Calculated properties

Crystal, Symmetry, Case, Method, Calculated smallest valence-to-conduction band gap at the same k-point [eV]
ordered Sc0.5In0.5N, #166, -1% (0001) biaxial strain, GW (G₀W₀@PBE), 3.113